- Ga4BP5 [R3m], at 6 GPa: HSE relative volume variation -5.417 %